{"formula": "SiO2 (silicon(IV) oxide)", "sg": "P6322, #182", "case": "(21-30) face, O-terminated, with Si2O, O and O beneath, from the bulk band edges", "xc": "DFT-r2SCAN", "ionization potential (IP) [eV]": 9.80, "experiment": "SiO2 (amorphous): ionisation energy = 9.4 eV"}
{"formula": "defect chalcopyrite manganese gallium sulfide(100) slab", "case": "terminated by a half-occupied layer of S, with a half-occupied layer of S and MnGa2 beneath, from the bulk band edges", "xc": "DFT-HSE06", "ionization potential (IP) [eV]": 7.66}